First-principles data

[rev-vdW-DF2//r²SCAN+rVV10] initially bare GaAs(110), after adsorbing 11.8 Cl per nm², removal of one surface atom as GaCl3(g), 1.35 nm² cell (remark: not checked against measurements; a rebuilt layer, which a real surface needn't reach; an upper bound): removal energy of the most easily removed site found, with surface species providing any ligands = 0.59 eV
[r²SCAN+rVV10] one Mo atom on free-standing monolayer 1H-MoS2 with O substituting both S atoms of one column, adatom binding site, substrate supercell of 81 atoms: highest occupied level relative to vacuum on the atom side = -4.88 eV, LUMO energy relative to the vacuum level on the atom's side = -4.16 eV
[rev-vdW-DF2] decomposition of surface-bound CH2C(O)CHC(CH)O to surface-bound CH2C(O)CHC(C)O and hydrogen adatom on Rh(211) (remark: this method missed its lab check): transition-state energy relative to the adsorbed reactant = 0.59 eV
[ωB97M-V//ωB97X-D3(BJ)] gas-phase dissociative electron attachment e⁻ + RhCp(CO)(NMe3) → Rh(CO)(NMe3)⁻ + Cp (remark: not checked against measurements): thermodynamic threshold (T = 0 K) = 2.49 eV
[DFT (r2SCAN)] dangling bond of N3≡Si• type near the Si3N4 interface with both polar faces of GaN, 1.0 Å into the amorphous Si3N4 from interface 2, the N face, (000-1), of GaN against Si3N4, total charge 0, reaction: Si-H + H′2 → Si-H′ + HH′ (remark: one path at one site in one model; not checked against measurements): E(initial) w.r.t. isolated passivated site (q = 0) + gas-phase H2 = 0.84 eV, transition state (TS) energy with the non-interacting neutral passivated defect and H2 gas molecule as the reference = 2.60 eV, ΔE of the final state (reference: passivated site alone at q = 0 and free H2) = 0.13 eV
[hybrid DFT (HSE06)] tetragonal (P42/nmc) ZrO2 with N on 3.12% of the anion sites and F on 3.12% of the anion sites, Zr32O60N2F2 cell at its equilibrium lattice parameters (remark: not checked against measurements): shortest axis of the pseudocubic unit cell = 5.087 Å, pseudocubic lattice parameter bpc, with apc ≤ bpc ≤ cpc = 5.088 Å, longest pseudocubic axis = 5.214 Å
[r²SCAN+rVV10 on rescaled r²SCAN geometries] CuAl2 [I4/mcm], S migration by the interstitial mechanism (remark: not checked against measurements): classical migration barrier in the [001] direction (no zero-point correction) = 1.27 eV, activation energy for migration parallel to [001] including r2SCAN zero-point energy = 1.24 eV
[PBEsol ΔSCF on r²SCAN+rVV10 geometries] pristine Ru(0001), I atom (bonded to 3 Ru of the surface) of reacted EtI (split into C2H5 (on Ru) and I (on Ru)), θ = 0.99 nm⁻² (remark: its lab check passed, but had no case like this; other products may be lower): I 3d5/2 core-level binding energy (CLBE, Fermi-level reference, aligned to one measured peak) = 620.03 eV